Simulation summary

- CuMgCa (space group I4mm): PBEsol bulk modulus B0 41 GPa
- Sn2Co (space group Fm-3m), (001) plane strained biaxially by +1%, remaining dimensions unchanged: HSE06 frequency of the lowest Γ-point optical mode (negative values denote imaginary frequencies) 137.1 1/cm
- FeB-type HfSi, pressurized to 2.5 GPa: PET-OMAD-S (machine-learned potential) (remark: without LO-TO splitting) top zone-centre optical mode 409 1/cm
- MnPbBr2I2 (space group C2/m): r²SCAN+rVV10 max. atomic spin moment ms 4.598 μ_B
- CaBa2Se3 (space group P-3m1): LDA bulk modulus B0 47 GPa
- HgSnGaF6 (space group P3): r²SCAN+rVV10 near-Fermi-level density of states (DOS, window half-width ≈ 0.2 eV) 0.314 states/eV per atom
- HfTi4Mn (space group C2/m), -3.6% biaxial strain in the (001) plane: LDA near-Fermi-level density of states (DOS, window half-width ≈ 0.2 eV) 0.946 states/eV per atom
- Pt3SrP (space group I4mm), in the unit cell of CaPt3P: rev-vdW-DF2 near-Fermi-level density of states (DOS, window half-width ≈ 0.2 eV) 0.601 states/eV per atom
- NaCsSe (space group P4/nmm), in the unit cell of RbNaSe: B1WC theoretical smallest direct gap 3.445 eV
- AlB2N3 (space group I-4m2), pressurized to 1.5 GPa: HSE06+BSE Eb (lowest direct exciton) 0.386 eV, excitation energy of the lowest-lying bright excitonic state 4.574 eV, real part of the complex refractive index at 589 nm with excitonic effects 2.219
- Hf2ZrVN4 (space group P4mm), on the lattice of Hf2ZrTiN4: r2SCAN net spin moment 0.29 μB per atom
- TiNb5CN5 (space group P3m1): PBEsol V/N 10.6 A^3/atom
- ordered Hf0.5Zr0.5VSi (space group I4mm): PET-MAD-S 1.6 (machine-learned potential) V/N 16.1 A^3/atom
- Ru2Sc3Al (space group P4/mmm), in the unit cell of MgSc3Ru2: r2SCAN ρλ along the c-axis 13.32 10⁻¹⁶ Ω m²
- Hf2KN3 (space group P-3m1): PBEsol (remark: without LO-TO splitting) top zone-centre optical mode 630 1/cm
- BiSbV2O8 (space group P2), (100) plane strained biaxially by +3%: BEEF-vdW strain energy Es 2.709 meV/atom, mean in-plane stress (negative in compression) 1.106 GPa